Calculated properties

We ran PBEsol on CoBaO₂H (P4/mmm, No. 123) and found that its mass per unit volume is 6.742 g/cm3, its mean nearest-neighbor separation is 2.068 Å, its a is 3.873 Å, its c-axis length is 3.765 Å and its ⟨d⟩ from the Co site to its 6 NNs is 1.918 Å.
We ran PBEsol on AuInOSe (P4mm) and found that its mass per unit volume is 9.359 g/cm3, its mean nearest-neighbor separation is 2.264 Å, its a is 3.817 Å, its c-axis length is 9.905 Å and its ⟨d⟩ from the O site to its 6 NNs is 2.537 Å.
When Al₃Ir₂Ru₄Ti₃ (P-3m1, No. 164) is calculated with PBEsol, the mass per unit volume is 10.22 g/cm3, the mean nearest-neighbor separation is 2.579 Å, the a is 4.269 Å, the c-axis length is 10.43 Å and the ⟨d⟩ from the Ir site to its 8 NNs is 2.631 Å.
We ran r2SCAN on Bi₄AgNi (P4/mmm, No. 123) and found that its mass per unit volume is 10.39 g/cm3, its mean nearest-neighbor separation is 2.914 Å, its a is 4.787 Å, its c-axis length is 6.992 Å and its ⟨d⟩ from the Bi site to its 9 NNs is 3.182 Å.